compound  symmetry  system  method  remark  result
VN  P-6m2  dissolved Ir, rich limits set by the pure elements or spontaneous vacancies, ignoring other compounds  DFT-r2SCAN  this method missed its lab check; may not be converged with the cell's size; this route is in doubt  equilibrium E$_{a}$ for N-vacancy-assisted diffusion from the ground-state site, V-rich 5.49 eV; equilibrium activation energy for diffusion by the N vacancy mechanism, relative to its most stable site (N-rich limit) 13.61 eV
tantalum nitride  P$\bar{6}$m2  dissolved Au, chemical potentials bounded by the elemental phases or spontaneous vacancy formation, competing compounds not considered  DFT-r2SCAN  this method missed its lab check; may not be converged with the cell's size; this route is in doubt  Ta-rich equilibrium activation enthalpy of diffusion via V_N, with its most stable site as the zero of energy 9.35 eV; equilibrium activation energy for diffusion by the N vacancy mechanism, relative to its most stable site (N-rich limit) 17.31 eV